formula & space group & theory & remark & enthalpy of formation [eV atom⁻¹] \\
\hline
SrCaU2O8 & P2/m & LDA & doubtful: it includes the strain energy of another functional's geometry & -3.5 \\